Calculated properties

| compound | symmetry | method | result |
|---|---|---|---|
| intermetallic ScNbCo2Bi2 | Pmn2_1, orthorhombic | r2SCAN meta-GGA | rms displacement at 298 K (Sc, a) 0.073 Å; rms displacement at 298 K (Sc, b) 0.078 Å; rms displacement at 298 K (Sc, c) 0.076 Å; rms displacement at 298 K (Nb, a) 0.068 Å; rms displacement at 298 K (Nb, b) 0.064 Å; rms displacement at 298 K (Nb, c) 0.064 Å |
| Ca5N2S2 | C2/m, monoclinic | r2SCAN meta-GGA | rms displacement at 298 K (S, a) 0.087 Å; rms displacement at 298 K (S, b) 0.090 Å; rms displacement at 298 K (S, c) 0.103 Å |
| lanthanum magnesium niobium nitride LaMg2NbN4 | Pmn2_1, orthorhombic | r2SCAN meta-GGA | rms displacement at 298 K (La, a) 0.074 Å; rms displacement at 298 K (La, b) 0.094 Å; rms displacement at 298 K (La, c) 0.087 Å; rms displacement at 298 K (Mg, a) 0.083 Å; rms displacement at 298 K (Mg, b) 0.080 Å; rms displacement at 298 K (Mg, c) 0.086 Å |
| LiClO4·H2O | C2/c, monoclinic | r2SCAN meta-GGA | rms displacement at 298 K (Cl, a) 0.126 Å; rms displacement at 298 K (Cl, b) 0.114 Å; rms displacement at 298 K (Cl, c) 0.109 Å; rms displacement at 298 K (O, a) 0.161 Å; rms displacement at 298 K (O, b) 0.148 Å; rms displacement at 298 K (O, c) 0.139 Å |
| Y3Mg2VS8 | R-3m | r2SCAN meta-GGA | rms displacement at 298 K (S, c) 0.093 Å; rms displacement at 298 K (S, perpendicular to c) 0.100 Å |
| Ta2Sb2S7 | Imm2, orthorhombic | r²SCAN+rVV10 | rms displacement at 298 K (Ta, a) 0.078 Å; rms displacement at 298 K (Ta, b) 0.082 Å; rms displacement at 298 K (Ta, c) 0.099 Å; rms displacement at 298 K (Sb, a) 0.094 Å; rms displacement at 298 K (Sb, b) 0.141 Å; rms displacement at 298 K (Sb, c) 0.117 Å |
| platinum tin selenide PtSnSe | Pca2_1, orthorhombic | r2SCAN meta-GGA | rms displacement at 298 K (Se, a) 0.069 Å; rms displacement at 298 K (Se, b) 0.070 Å; rms displacement at 298 K (Se, c) 0.070 Å |
| strontium calcium selenide Sr2CaSe3 | Immm, orthorhombic | r²SCAN+rVV10 | rms displacement at 298 K (Se, a) 0.093 Å; rms displacement at 298 K (Se, b) 0.095 Å; rms displacement at 298 K (Se, c) 0.093 Å |
| barium strontium zinc sulfide BaSrZnS3 | Pnma, orthorhombic | r²SCAN+rVV10 | rms displacement at 298 K (Ba, a) 0.098 Å; rms displacement at 298 K (Ba, b) 0.096 Å; rms displacement at 298 K (Ba, c) 0.096 Å; rms displacement at 298 K (Sr, a) 0.096 Å; rms displacement at 298 K (Sr, b) 0.089 Å; rms displacement at 298 K (Sr, c) 0.103 Å |
| hafnium tin sulfide HfSnS4 | P2/m, monoclinic | r²SCAN+rVV10 | rms displacement at 298 K (Hf, a) 0.095 Å; rms displacement at 298 K (Hf, b) 0.089 Å; rms displacement at 298 K (Hf, c) 0.151 Å; rms displacement at 298 K (Sn, a) 0.095 Å; rms displacement at 298 K (Sn, b) 0.081 Å; rms displacement at 298 K (Sn, c) 0.157 Å |
| ZnBaOTe | P6_3mc, hexagonal | r²SCAN+rVV10 | rms displacement at 298 K (Te, c) 0.095 Å; rms displacement at 298 K (Te, perpendicular to c) 0.101 Å |
| Co2BiBP2O10 | P2_1/m, monoclinic | r²SCAN+U | rms displacement at 298 K (Bi, a) 0.074 Å; rms displacement at 298 K (Bi, b) 0.083 Å; rms displacement at 298 K (Bi, c) 0.066 Å; rms displacement at 298 K (Co, a) 0.076 Å; rms displacement at 298 K (Co, b) 0.074 Å; rms displacement at 298 K (Co, c) 0.073 Å |